First-principles data

trigonal Ga3InN2As2 (space group No. 156) | PBEsol | V/N: 18 Å^3/atom
CoMo3 (space group Immm), +0.5% uniaxial strain along [001] | SevenNet-l3i5 (machine-learned potential) | E_strain: 0.137 meV atom⁻¹ | stress along the uniaxial loading direction (positive for tension): 0.586 GPa
monoclinic Zn2Si2PAs3 (space group No. 5), +2% biaxial strain in the (001) plane | HSE06 | computed bandgap: 1.7 eV
Hf2MoAu (space group P4/mmm) | PET-MAD-S 1.6 (machine-learned potential) | V/N: 19 Å^3/atom
monoclinic V3Li2NaO6 (space group No. 8) | r2SCAN+rVV10 (remark: doubtful) | me*: 1.22 m_0
RbAuS2O8 (space group P-1) | r2SCAN | E_f: -1.3 eV atom⁻¹
trigonal Al2GaNP2 (space group No. 156), -0.5% biaxial strain in the (0001) plane | PBEsol | V/N: 17 Å^3/atom
orthorhombic AlMo2Ru (space group No. 40) | r2SCAN | crystallographic density Dx: 9.038 g/cm^3 | average nearest-neighbor distance ⟨dNN⟩: 2.505 angstrom | unit-cell parameter a: 4.875 angstrom | unit-cell edge length b: 6.931 angstrom | lattice parameter c: 6.959 angstrom | mean bond length between the Ru site and its 14 nearest neighbours: 2.847 angstrom